O3-NaScO2, (0001)-plane biaxial strain: +1.5%; DFT-PBEsol; calculated smallest direct gap 4.604 eV